Computed values

the reaction Ru(C2H5)Cp(CO)2* → Ru(C2H5)Cp(CO)* + CO* on Ru(0001) precovered with 1.9 (Cp) per nm² (1.59 nm² cell) was studied in rev-vdW-DF2, where its r(Ru···C) of the scissile bond in the transition structure equals 2.43 Å, its absolute value of the transition-state imaginary frequency, frozen slab equals 59 cm-1, its net adsorbate charge at the transition state from Bader analysis equals -0.88 e and its ZPE correction to the forward barrier equals -0.03 eV.